First-principles data

Task: estimate the LDA+SOC result for TiMoSi$_3$C$_5$ in P3m1.
Answer: density of electronic states g(E) within roughly 0.2 eV on either side of the Fermi level 0.322 states/eV per atom

Task: estimate the r2SCAN+rVV10 result for PtNi$_2$Pb in I-4m2 (cell parameters taken from PtNi$_2$Ga).
Answer: density of electronic states g(E) within roughly 0.2 eV on either side of the Fermi level 0.449 states/eV per atom, mean Fermi velocity ⟨v$_F$⟩ 5.602 10⁵ m/s and largest atomic spin magnetic moment 0.000 μB

Task: estimate the DFT-PBEsol result for V$_3$Li in Cmmm.
Answer: density of electronic states g(E) within roughly 0.2 eV on either side of the Fermi level 1.074 states/eV per atom, mean Fermi velocity ⟨v$_F$⟩ 2.950 10⁵ m/s, free-carrier plasma energy averaged over all directions 5.128 eV and direction-averaged ρλ 7.391 10⁻¹⁶ Ω m²

Q: What does DFT-PBEsol give for Zn$_3$RhGa$_2$ in Immm?
A: The density of electronic states g(E) within roughly 0.2 eV on either side of the Fermi level is 0.344 states/eV per atom, the arithmetic mean of the Voigt and Reuss shear moduli is 40.88 GPa, the E$_{VRH}$ is 107.4 GPa, the Voigt-Reuss-Hill Poisson ratio ν$_{VRH}$ is 0.314, the aggregate compressional wave velocity V$_P$ is 4.411 km s⁻¹ and the isotropic aggregate V$_S$ is 2.298 km s⁻¹.